rhombohedral ZnHf(SO4)3 [R3c]
functional: r2SCAN meta-GGA
density: 3.56 g/cm³